Computed values

Calculations on tetrakis(tert-butoxo)hafnium adsorbed on amorphous Al2O3 bearing 7.2 fluorine atoms per square nanometer (in-plane cell area 2.22 nm²) with optB88-vdW//r²SCAN+rVV10 (remark: not checked against measurements; includes a rearrangement of the surface; one patch of a glass that a learned potential made; the slab has a lower form) yield an adsorption energy of the intact molecule, negative when bound of -2.84 eV.
Calculations on H2 adsorbed on amorphous HfO2 with 6.7 OH per nm², carrying the product of O-H* + Ru(dmpd)2 → O-Ru(dmpd)* + Hdmpd (1.19 nm² cell) with r²SCAN+rVV10 (remark: not checked against measurements; one patch of a glass that a learned potential made; the precursor's own reaction is doubtful) yield an adsorption energy of the intact molecule, negative when bound of -0.40 eV.
Calculations on tricarbonyl(1,3-cyclohexadiene)ruthenium adsorbed on a full inhibitor layer of aniline (bound by aniline → C6H6N* + ½ H2; 5.4 per nm²), less one molecule per cell, on bare Cu(111) surface (in-plane cell area 1.48 nm²) with r²SCAN+rVV10 (remark: not checked against measurements) yield an adsorption energy of the intact molecule, negative when bound of -0.51 eV.
With optB88-vdW//r²SCAN+rVV10, we obtain for MoF6 adsorbed on Si0.5Ge0.5(100), with OH on each dimer's Si and H on its Ge, on alternate sides of the row (1.22 nm² cell) (remark: not checked against measurements; an electron probably moves on adsorption; one random arrangement of the alloy) an adsorption energy of the intact molecule, negative when bound of -1.11 eV.
Calculations on H2 adsorbed on methylated amorphous SiO2 (a model of SiOCH), with 2.8 Si-CH3 and 1.4 OH per nm², carrying the product of O-H* + Mo(cht)(CO)3 → O-Mo(CO)3(cht·H)* (in-plane cell area 1.45 nm²) with optB88-vdW//r²SCAN+rVV10 (remark: not checked against measurements; one patch of a glass that a learned potential made; the precursor's own reaction is doubtful; the slab may have a lower form) yield an adsorption energy of the intact molecule, negative when bound of -0.10 eV.
Calculations on bis(cyclopentadienyl)cobalt adsorbed on a full inhibitor layer of bis(dimethylamino)dimethylsilane (bound by SiMe2(NMe2)2 → SiC6H17N2* + ½ H2; 1.9 per nm²) on bare Ru(0001) surface (in-plane cell area 1.57 nm²) with optB88-vdW//r²SCAN+rVV10 (remark: not checked against measurements) yield an adsorption energy of the intact molecule, negative when bound of -0.86 eV.
With r²SCAN+rVV10, we obtain for tetrakis(dimethylamido)hafnium adsorbed on a full inhibitor layer of acetic acid (bound by AcOH → C2H3O2* + ½ H2; 7.2 per nm²) on bare Pt(111) surface (in-plane cell area 1.67 nm²) (remark: not checked against measurements) an adsorption energy of the intact molecule, negative when bound of -0.57 eV.
With r²SCAN+rVV10, we obtain for HfCl4 adsorbed on a full inhibitor layer of (dimethylamino)trimethylsilane (bound by SiMe3(NMe2) → SiC3H9* + C2H6N*; 1.2 per nm²) on W(110) with a (2×1) overlayer of 0.5 ML O in threefold hollow sites (in-plane cell area 1.70 nm²) (remark: not checked against measurements) an adsorption energy of the intact molecule, negative when bound of -1.77 eV.